We ran PET-OMat-S (machine-learned potential) on wurtzite AlN (P63mc) (+1% biaxial strain in the (0001) plane) and found that its E(ε) − E(0) is 2.954 meV/atom and its average in-plane stress (tensile positive) is 4.348 GPa.

We ran PET-OMat-S (machine-learned potential) on B11 CuTi (+3% (001) biaxial strain) and found that its E(ε) − E(0) is 13.95 meV/atom and its average in-plane stress (tensile positive) is 5.307 GPa.

We ran r2SCAN+rVV10 on rocksalt MgO (-1% (110) biaxial strain) and found that its E(ε) − E(0) is 2.811 meV/atom and its average in-plane stress (tensile positive) is -4.313 GPa.

When antifluorite Mg2Si (under uniaxial strain of -2.4% in the [111] direction) is calculated with DFT-r2SCAN, the E(ε) − E(0) is 4.735 meV/atom and the σ_uniaxial (tensile > 0) is -3.035 GPa.

When Ti (Fm-3m) (+0.8% biaxial strain in the (111) plane) is calculated with MEAM (force field), the E(ε) − E(0) is 1.457 meV/atom and the average in-plane stress (tensile positive) is 1.628 GPa.

When zinc-blende ZnSe (F-43m) (+2% uniaxial strain along [001]) is calculated with PET-OMat-S (machine-learned potential), the E(ε) − E(0) is 1.455 meV/atom and the σ_uniaxial (tensile > 0) is 1.008 GPa.

When Ge3Si (P-4m2) (+3% uniaxial strain along [001]) is calculated with GFN1-xTB (tight binding), the E(ε) − E(0) is 4.868 meV/atom and the σ_uniaxial (tensile > 0) is 2.246 GPa.

We ran SevenNet-l3i5 (machine-learned potential) on fcc Li (+3.6% biaxial strain parallel to (110), zero out-of-plane strain) and found that its E(ε) − E(0) is 4.501 meV/atom and its average in-plane stress (tensile positive) is 0.960 GPa.

We ran DFT-PBEsol on TiSi2C3 (I-4m2) (-1% (001) biaxial strain) and found that its E(ε) − E(0) is 2.536 meV/atom and its average in-plane stress (tensile positive) is -3.503 GPa.

We ran DFT-PBEsol on cubic HgF2 (uniaxial strain ∥ [111]: -2.4%, transverse dimensions constant) and found that its E(ε) − E(0) is 3.815 meV/atom and its σ_uniaxial (tensile > 0) is -3.089 GPa.

When cubic InP (F-43m) (under uniaxial strain of +1.2% in the [111] direction) is calculated with Vashishta (force field), the E(ε) − E(0) is 1.084 meV/atom and the σ_uniaxial (tensile > 0) is 1.155 GPa.

We ran PET-MAD-S 1.6 (machine-learned potential) on B3N2As (I-4m2) (+0.8% biaxial strain in the (001) plane) and found that its E(ε) − E(0) is 1.255 meV/atom and its average in-plane stress (tensile positive) is 3.130 GPa.

When GaSrGeH (P3m1) (+2% (0001) biaxial strain) is calculated with vdW-DF-C09, the E(ε) − E(0) is 6.825 meV/atom and the average in-plane stress (tensile positive) is 2.802 GPa.

When zincblende GaP (-3% biaxial strain parallel to (111), zero out-of-plane strain) is calculated with DFT-PBEsol, the E(ε) − E(0) is 26.22 meV/atom.

When hexagonal La2O3 (P-3m1) (uniaxial strain ∥ [0001]: -3.6%, transverse dimensions constant) is calculated with LAK, the E(ε) − E(0) is 10.56 meV/atom and the σ_uniaxial (tensile > 0) is -5.024 GPa.

When B1 CaO (under uniaxial strain of +1.5% in the [001] direction) is calculated with DFT-PBE, the E(ε) − E(0) is 1.627 meV/atom and the σ_uniaxial (tensile > 0) is 2.359 GPa.

We ran optB88-vdW on Ba2N (R-3m) (+3% (0001) biaxial strain) (remark: doubtful) and found that its E(ε) − E(0) is 12.48 meV/atom.

When diamond cubic Sn (+2.4% (111) biaxial strain) is calculated with SevenNet-l3i5 (machine-learned potential), the E(ε) − E(0) is 3.782 meV/atom and the average in-plane stress (tensile positive) is 0.717 GPa.

When wurtzite CdS (P63mc) (+1% biaxial strain in the (0001) plane) is calculated with DFT-PBEsol, the E(ε) − E(0) is 1.207 meV/atom and the average in-plane stress (tensile positive) is 0.942 GPa.

When hexagonal LiI ([11-20], [0001] shear strain component = +4.5%) is calculated with DFT-PBEsol, the E(ε) − E(0) is 0.859 meV/atom and the shear stress is 0.190 GPa.

When SiGe (Pmma) (-1.5% (001) biaxial strain) is calculated with PET-OMat-S (machine-learned potential), the E(ε) − E(0) is 4.251 meV/atom and the average in-plane stress (tensile positive) is -2.095 GPa.

When zincblende AlAs (under uniaxial strain of -1% in the [111] direction) is calculated with PET-OMat-S (machine-learned potential), the E(ε) − E(0) is 0.885 meV/atom and the σ_uniaxial (tensile > 0) is -1.216 GPa.

When Li2O (Fm-3m) (+2.4% biaxial strain in the (111) plane) is calculated with PET-OMat-S (machine-learned potential), the E(ε) − E(0) is 5.126 meV/atom and the average in-plane stress (tensile positive) is 3.967 GPa.

When RhO2 (P42/mnm) (-1.5% (110) biaxial strain) is calculated with PET-MAD-S 1.6 (machine-learned potential), the E(ε) − E(0) is 8.960 meV/atom and the average in-plane stress (tensile positive) is -9.439 GPa.